First-principles data

r2SCAN+U predicts that Ba4 Hf1 Mn3 O12 (space group R-3m) (temperature: 600 K) has a frequency at which the normalised accumulated lattice thermal conductivity for 100 nm crystallites reaches 50% of 68 cm^-1 and a frequency at which the normalised accumulated lattice thermal conductivity for 100 nm crystallites reaches 90% of 309 cm^-1.
r2SCAN predicts that sternbergite (AgFe2S3) (space group Cmce) (at 300 K) has a frequency at which the normalised accumulated lattice thermal conductivity for 100 nm crystallites reaches 50% of 32 cm^-1 and a frequency at which the normalised accumulated lattice thermal conductivity for 100 nm crystallites reaches 90% of 145 cm^-1.